{"compound": "tetragonal Fe8Co5Ni3", "space_group": "P4mm", "method": "LDA", "density of states within about 0.4 eV of the Fermi level [states/eV per atom]": 1.254, "spin polarisation near the Fermi level [%]": -71.64, "largest spin moment on one atom [μB]": 2.662}
{"compound": "orthorhombic ZrSnSe4", "space_group": "Cmc21", "system": "two-dimensional crystal, 2 ML", "method": "HSE06+D3(BJ)", "theoretical band gap [eV]": 1.26}
{"compound": "PrCo2Si2", "space_group": "I4/mmm", "system": "(100) surface, 3.9 Å film", "method": "MS-PBEl", "density of states within about 0.2 eV of the Fermi level [states/eV per atom]": 2.194, "spin polarisation near the Fermi level [%]": 39.08, "largest spin moment on one atom [μB]": 0.422}
{"compound": "orthorhombic K2VCl3F", "space_group": "Immm", "system": "(010) slab, 4.9 Å thick layer", "method": "r²SCAN", "remark": "not the ground state", "largest spin moment on one atom [μB]": 2.385}
{"compound": "hexagonal V2FePt6", "space_group": "P-62m", "system": "(10-10) slab, 6.4 Å thick layer", "method": "HSE06", "remark": "not the ground state", "density of states within about 0.2 eV of the Fermi level [states/eV per atom]": 0.432, "spin polarisation near the Fermi level [%]": 0.13, "largest spin moment on one atom [μB]": 3.678}
{"compound": "tetragonal ordered Mg0.5Zn0.5Te", "space_group": "I-42d", "system": "(110) slab, 15.5 Å thick layer", "method": "r2SCAN+rVV10", "electron affinity [eV]": 3.20}
{"compound": "MnIrCoAl", "space_group": "F-43m", "system": "(110) surface, 10.3 Å film", "method": "PBEsol+DMFT", "largest lasting moment of a d shell in the paramagnet [μB]": 3.710, "largest instantaneous moment of a d shell [μB]": 3.850}
{"compound": "elemental silicon", "system": "Cl_Si, 1-in-32 replacement", "method": "r²SCAN", "lattice constant a [Å]": 5.471, "mean distance from the doped site to its 4 nearest neighbours [Å]": 2.733, "change in volume per atom [%]": 1.742}
{"compound": "rhombohedral TiNb5C3", "space_group": "R3", "system": "Vac_C×, 36-atom simulation cell", "method": "HSE06", "density of states within about 0.4 eV of the Fermi level [states/eV per atom]": 0.380}
{"compound": "trigonal RuRhCoAl3", "space_group": "P3m1", "method": "MACE-MPA-0 (machine-learned potential)", "lowest optical phonon at the zone centre (negative if imaginary) [cm⁻¹]": 176.2}
{"compound": "orthorhombic Pt8In2P", "space_group": "Cmmm", "system": "Sn_In, 1-in-6 replacement", "method": "r²SCAN", "density of states within about 0.4 eV of the Fermi level [states/eV per atom]": 0.389}
{"compound": "HfPt2S2Se4", "space_group": "C2/m", "system": "sheet, 2 layers", "method": "rev-vdW-DF2", "remark": "doubtful: the cells may differ in a second way, such as a distortion that only some of them made, so their differences needn't come from the stated change", "theoretical band gap [eV]": 0.80}
{"compound": "monoclinic dicadmium stannate", "space_group": "C2/m", "system": "(110) slab, 12.5 Å thick layer", "method": "HISS+SOC", "theoretical band gap [eV]": 3.08}
{"compound": "trigonal La2Pd6In", "space_group": "P-3m1", "system": "(10-11) slab, 15.5 Å thick layer", "method": "r²SCAN", "mean distance to the nearest neighbour [Å]": 2.721, "distance between the film's outermost nuclei [Å]": 14.53, "shortest distance between two atoms [Å]": 2.616}
{"compound": "tetragonal YSc4Pd5", "space_group": "P4/mmm", "system": "(101) slab, 6.5 Å thick layer", "method": "r²SCAN", "density of states within about 0.2 eV of the Fermi level [states/eV per atom]": 0.768}
{"compound": "orthorhombic CdHg3S2SeTe", "space_group": "Amm2", "method": "r²SCAN", "volume [Å³ per atom]": 29.1}
{"compound": "trigonal NiCu5", "space_group": "P-3m1", "system": "(11-20) slab, 3.8 Å thick layer", "method": "WC", "work function [eV]": 4.41}
{"compound": "tetragonal TiTe4", "space_group": "P4/mcc", "system": "(110) slab, 18.2 Å thick layer", "method": "WC", "work function [eV]": 4.29}
{"compound": "monoclinic IrPt2B2", "space_group": "C2/m", "system": "(100) slab, 12.1 Å thick layer", "method": "vdW-DF", "remark": "doubtful: it includes the strain energy of another functional's geometry", "surface energy [J/m²]": 1.63}
{"compound": "K2FeGeTe4", "space_group": "I-42m", "system": "Sb substituting for Fe, 1 in 4", "method": "HSE06", "net spin moment of the cell [μB]": 11, "largest spin moment on one atom [μB]": 3.643}
{"compound": "orthorhombic Al2BAs3", "space_group": "Imm2", "system": "(010) slab, 22.8 Å thick layer", "method": "r²SCAN", "surface energy [J/m²]": 1.09}
{"compound": "rhombohedral Sc4PdAu2Ga", "space_group": "R-3m", "system": "In_Ga, 1-in-4 replacement", "method": "OFR2", "density of states within about 0.4 eV of the Fermi level [states/eV per atom]": 0.699}
{"compound": "Fr2WBr6", "space_group": "Fm-3m", "method": "GGA-PBEsol", "volume [Å³ per atom]": 33.9}
{"compound": "KNa2VSe4", "system": "(100)-oriented film, thickness ≈ 11 Å, indices referred to the ordered cell", "method": "LDA", "ionization energy [eV]": 5.57}